Simulation summary

CaZn2Al2, (100) film, about 8 Å thick by DFT (PBEsol) -> a-axis lattice constant 4.084 Å, cell parameter along the b axis 11.21 Å, mean nearest-neighbour distance 2.631 Å, thickness between the outermost atoms 6.326 Å
YPtPdIn (P-3m1, No. 164) by DFT (r2SCAN) -> a-axis lattice constant 4.555 Å, c 9.006 Å
chalcopyrite ZnSiP2 (I-42d), Rh substituting for Zn, 1 in 8 by DFT (r2SCAN) -> a-axis lattice constant 5.390 Å, c 10.37 Å, average distance from the dopant site to its 4 nearest neighbors 2.285 Å, change in average atomic volume -0.504 %
MoCoSi (F-43m, No. 216), substitutional nickel impurity at the cobalt site, sublattice concentration 1/8 by DFT (PBEsol) -> a-axis lattice constant 5.495 Å, average distance from the dopant site to its 8 nearest neighbors 2.400 Å, change in average atomic volume 0.198 %
GdSeO3Cl (Pnma, No. 62) by DFT (PBEsol) -> a-axis lattice constant 7.224 Å, cell parameter along the b axis 7.018 Å, c 8.861 Å, calculated density 4.726 g/cm³, mean nearest-neighbour distance 1.968 Å, shortest interatomic distance d_min 1.684 Å
Ti5MnRh6 (P2/m, No. 10) by DFT (r2SCAN) -> a-axis lattice constant 4.457 Å, cell parameter along the b axis 5.925 Å, c 6.802 Å
DyFe4Cu3O12 (Im-3, No. 204), substitutional rhenium impurity at the iron site, sublattice concentration 1/8 by DFT (PBEsol) -> a-axis lattice constant 7.150 Å, average distance from the dopant site to its 6 nearest neighbors 1.914 Å, change in average atomic volume 2.683 %
La2Pt4Al3Si (C222), Ga substituting for Pt (site 3 of 3), 1 in 12 by DFT (r2SCAN) -> a-axis lattice constant 6.177 Å, cell parameter along the b axis 6.096 Å, c 10.22 Å, average distance from the dopant site to its 5 nearest neighbors 2.613 Å, change in average atomic volume 0.437 %
ramsdellite titanium dioxide, substitutional phosphorus impurity at the titanium site, sublattice concentration 1/8 by hybrid DFT (HSE06) -> a-axis lattice constant 9.323 Å, cell parameter along the b axis 2.950 Å, c 4.765 Å, average distance from the dopant site to its 6 nearest neighbors 1.724 Å, change in average atomic volume -3.826 %
KFeFCl2 (P4/mmm, No. 123), substitutional cesium impurity at the potassium site, sublattice concentration 1/6 by DFT (r2SCAN) -> a-axis lattice constant 5.084 Å, c 3.951 Å, average distance from the dopant site to its 22 nearest neighbors 3.717 Å, change in average atomic volume 1.692 %
ZrSe2Br2 (C2/m), Cl substituting for Br, 1 in 12 by HSE06+D3 -> a-axis lattice constant 6.753 Å, cell parameter along the b axis 12.42 Å, c 7.190 Å, average distance from the dopant site to its 2 nearest neighbors 2.617 Å, change in average atomic volume -0.739 %
iridium(III) sulfide (Ir2S3) (Pbcn, No. 60) by DFT (r2SCAN) -> a-axis lattice constant 8.501 Å, cell parameter along the b axis 6.027 Å, c 6.167 Å
Nb3Sb2Te5 (I-43m), W substituting for Nb, 1 in 12 by DFT (r2SCAN) -> a-axis lattice constant 9.880 Å, average distance from the dopant site to its 9 nearest neighbors 2.906 Å, change in average atomic volume -0.431 %
ScIn2AlN4 (Amm2) by DFT (r2SCAN) -> a-axis lattice constant 3.397 Å, cell parameter along the b axis 6.871 Å, c 9.517 Å
SrMg2InSn (I4mm, No. 107), substitutional sodium impurity at the strontium site, sublattice concentration 1/9 by DFT (r2SCAN) -> a-axis lattice constant 4.700 Å, c 12.63 Å, average distance from the dopant site to its 16 nearest neighbors 3.766 Å, change in average atomic volume -0.237 %
double perovskite LiLa2MoO6, substitutional sulfur impurity at the oxygen site (site 2 of 3), sublattice concentration 1/24 by hybrid DFT (HSE06) -> a-axis lattice constant 5.634 Å, cell parameter along the b axis 5.989 Å, c 9.696 Å, average distance from the dopant site to its 2 nearest neighbors 2.383 Å, change in average atomic volume 5.220 %
Heusler TaCo2Al, substitutional bismuth impurity at the tantalum site, sublattice concentration 1/8 by DFT (r2SCAN) -> a-axis lattice constant 5.952 Å, average distance from the dopant site to its 8 nearest neighbors 2.638 Å, change in average atomic volume 1.563 %
Ru2AlSi (P4/mmm, No. 123), substitutional platinum impurity at the ruthenium site, sublattice concentration 1/16 by DFT (r2SCAN) -> a-axis lattice constant 2.938 Å, c 5.917 Å, average distance from the dopant site to its 14 nearest neighbors 2.744 Å, change in average atomic volume 0.460 %
1T-platinum diselenide (P-3m1, No. 164), substitutional yttrium impurity at the platinum site, sublattice concentration 1/9 by r²SCAN+D3(BJ) -> a-axis lattice constant 3.711 Å, c 5.753 Å, average distance from the dopant site to its 6 nearest neighbors 2.787 Å, change in average atomic volume 8.259 %
Mg2CuInS4 (I-42m, No. 121), substitutional chlorine impurity at the sulfur site, sublattice concentration 1/16 by DFT (r2SCAN) -> a-axis lattice constant 5.631 Å, c 11.26 Å, average distance from the dopant site to its 4 nearest neighbors 2.686 Å, change in average atomic volume 1.684 %
Ru5Si3 (Pbam), Fe substituting for Ru (next to 7 Ru and 6 Si), 1 in 20 by DFT (r2SCAN) -> a-axis lattice constant 5.280 Å, cell parameter along the b axis 9.813 Å, c 3.980 Å, average distance from the dopant site to its 13 nearest neighbors 2.693 Å, change in average atomic volume 0.226 %
Sr2Au3Ga4Bi (C222, No. 21), substitutional palladium impurity at the gold site (5-fold site), sublattice concentration 1/9 by DFT (r2SCAN) -> a-axis lattice constant 6.401 Å, cell parameter along the b axis 6.445 Å, c 11.00 Å, average distance from the dopant site to its 5 nearest neighbors 2.519 Å, change in average atomic volume -0.513 %
stannite-type copper zinc germanium selenide, substitutional cadmium impurity at the zinc site, sublattice concentration 1/4 by DFT (r2SCAN) -> a-axis lattice constant 5.629 Å, c 11.16 Å, average distance from the dopant site to its 4 nearest neighbors 2.629 Å, change in average atomic volume 1.567 %
RuIr3 (P4/mmm, No. 123), substitutional copper impurity at the iridium site (next to 8 Ir and 4 Ru), sublattice concentration 1/24 by DFT (r2SCAN) -> a-axis lattice constant 2.702 Å, c 7.655 Å, average distance from the dopant site to its 12 nearest neighbors 2.708 Å, change in average atomic volume -0.390 %
Ti16Ta4Al8C11Cl (R3m, No. 160) by DFT (r2SCAN) -> a-axis lattice constant 6.178 Å, c 48.66 Å
Nb3Ru5B2 (P4/mbm, No. 127) by DFT (r2SCAN) -> a-axis lattice constant 9.408 Å, c 2.998 Å
Bi4Sb2Se3Te6 (P3m1) by r²SCAN+D3(BJ) -> a-axis lattice constant 4.268 Å, c 30.59 Å
L10 CoPt (P4/mmm), In substituting for Pt, 25% In by DFT (r2SCAN) -> a-axis lattice constant 2.702 Å, c 3.843 Å, average distance from the dopant site to its 12 nearest neighbors 2.707 Å, change in average atomic volume 5.033 %
Ti3Sn6S6PSe11 (Cm, No. 8) by rVV10 -> a-axis lattice constant 13.25 Å, cell parameter along the b axis 11.30 Å, c 9.121 Å
ScInAlN3 (P2/m), Sn substituting for Al, 1 in 4 by DFT (r2SCAN) -> a-axis lattice constant 5.523 Å, cell parameter along the b axis 3.188 Å, c 7.770 Å, average distance from the dopant site to its 6 nearest neighbors 2.298 Å, change in average atomic volume 5.087 %
Ba2ZrTiO6 (Fm-3m, No. 225), substitutional vanadium impurity at the titanium site, sublattice concentration 1/4 by DFT (r2SCAN) -> a-axis lattice constant 8.176 Å, average distance from the dopant site to its 6 nearest neighbors 1.965 Å, change in average atomic volume -0.532 %
Co7Ga (Fm-3m, No. 225), substitutional lead impurity at the gallium site, sublattice concentration 1/4 by DFT (r2SCAN) -> a-axis lattice constant 7.166 Å, average distance from the dopant site to its 12 nearest neighbors 2.626 Å, change in average atomic volume 2.834 %